PBE run on Ge2Si4W3 [C2/m], (100) facet, 5.9 Å thick layer finished: work function = 4.74 eV
PBE run on Se6Sn2Ti, Al-for-Sn substitution (Al_Sn) in a sheet, 1/6 substitution finished: work function = 5.86 eV
PBEsol run on HfSi8Ti6Zr [Cmmm] finished: density of states within about 0.4 eV of the Fermi level = 0.577 states/eV per atom
r²SCAN run on LiH [Fm-3m], (001) surface, 16.1 Å film finished: electron affinity = 1.41 eV
PBE run on Pb5S4Te [C2/m], (010) facet, 8.6 Å thick layer finished: ionization energy = 4.72 eV
LDA run on Cd2SSe2Zn [I-4m2], (100) facet, 6.3 Å thick layer finished: electron affinity = 4.25 eV
HSE06@PBE run on gallium arsenide, (110) facet, 22.0 Å thick layer finished: calculated band gap = 1.40 eV; vs measured: bulk GaAs (sphalerite, F-43m): band gap = 1.42 eV (298 K)
r2SCAN+D3(BJ) run on In5P3Sb2 [Imm2], (100) facet, 4.3 Å thick layer (remark: doubtful: it includes the strain energy of another functional's geometry) finished: surface energy = 0.56 J/m2
PBE run on AgNaO [F-43m], (110) facet, 10.1 Å thick layer finished: calculated band gap = 0.00 eV
r²SCAN run on In2N5Sc3 [Immm], (010) facet, 6.8 Å thick layer finished: mean distance to the nearest neighbour = 2.241 Å, distance between the film's outermost nuclei = 4.637 Å, shortest distance between two atoms = 2.195 Å
PBE run on AgCuInPd [P3m1], (11-20) facet, 7.6 Å thick layer (remark: doubtful) finished: density of states within about 0.2 eV of the Fermi level = 0.419 states/eV per atom
HSEsol run on CdMg7S6Te2 [P3m1] finished: calculated widest gap near the Fermi level = 1.562 eV, calculated gap between filled and empty levels = 1.562 eV
PBE run on GeSi2Sn [R3m], (11-20) facet, 8.2 Å layer with hydrogen surface passivation finished: electron affinity = 3.36 eV
PBE run on rutile TiO2 [P42/mnm], (110) surface, 12.9 Å film (remark: doubtful: it includes the strain energy of another functional's geometry) finished: surface energy = 0.29 J/m2; vs measured: TiO2 (rutile, P42/mnm): mean surface energy = 2.2 J/m² (surface enthalpy)
PBEsol run on MnFeCo [Fmm2], (100) surface, 6.8 Å film (remark: doubtful) finished: net moment = 2.13 μB/atom
r²SCAN run on Mg3CdF8 [P2/m], neutral Mg vacancy (site 2 of 2), 24-atom cell finished: mean outward shift of the defect site's first shell of neighbours = 0.180 Å, largest shift of a host atom = 0.363 Å